First-principles data

FeMoB2 [Pnma] / DFT-PBEsol / atomic volume 9 Å^3/atom
Zn2SSe [Pm] / PBEsol+D3(BJ) (remark: doubtful: it includes the strain energy of another functional's geometry) / E_f -0.7 eV atom⁻¹
OsBaF6 [R-3m], pressure: 5 GPa / rMS-RPBEl / total magnetic moment per atom 0.2 Bohr magnetons per atom
Ga2LiPSe2 [I-4m2] / DFT-PBEsol / polycrystalline shear wave velocity 2.331 km s⁻¹ / Θ_D (elastic) 277.1 K
InAl3Ti2N6 [P1] / PET-OMAD-S (machine-learned potential) (remark: without LO-TO splitting) / highest phonon wavenumber at q = 0 (without LO–TO splitting) 672 cm⁻¹
Na2K2PoS [P4/nmm] / DFT-r2SCAN / E_f -1.2 eV atom⁻¹
CrUBa2O6 [Fm-3m] / PBEsol+U+SOC / total magnetic moment per atom 0.4 Bohr magnetons per atom
Bi4Pd3NiZr4 [Fmm2] / optB88-vdW / theoretical bandgap 0.0 eV
SbGaS2Se [Cm] / TASK / electron effective mass 1.15 m0
ZnFeMnW [F-43m] / DFT-PBEsol (remark: without LO-TO splitting) / highest phonon wavenumber at q = 0 (without LO–TO splitting) 271 cm⁻¹
TiWIr6 [P-6m2] / SevenNet-0 (machine-learned potential) / polycrystalline shear modulus in the Voigt-Reuss-Hill approximation 88.25 GPa / Hill Young's modulus E_H 242.2 GPa / elastic modulus C11 422.9 GPa / elastic modulus C12 262.7 GPa / elastic modulus C13 245.3 GPa / elastic modulus C33 494.1 GPa
Zn4MgSSe4 [R3m], under biaxial strain of -1.5% in the (10-10) plane / DFT-PBEsol / atomic volume 22 Å^3/atom